DFT results

- Ti8C3N2 (space group C2/m, No. 12), neutral vacancy on the C sublattice (site 1 of 2), 26-atom host supercell: r2SCAN mean radial shift ⟨Δr⟩ of the defect's first neighbours (negative if inward) 0.052 angstrom, maximum displacement of a host atom from its unrelaxed position 0.078 angstrom
- CaPdSeO6 (space group P312, No. 149): EV93 calculated band gap 2.00 eV
- MgFeIr2 (space group P4/mmm, No. 123), neutral vacancy on the Ir sublattice, 32-atom host supercell: LDA mean density of states in a window of roughly ±0.4 eV centred on E_F 0.896 states/eV per atom, total spin magnetic moment of the cell 0.001 Bohr magnetons, largest single-site spin moment (m_max) 2.185 Bohr magnetons
- Pb7S3Se3Te (space group Cm, No. 8), Sn on the Pb site (site 2 of 7), 1 out of 21: r2SCAN50 calculated widest band gap in the vicinity of the Fermi level 2.379 eV, calculated ε(lowest unoccupied) − ε(highest occupied) 2.379 eV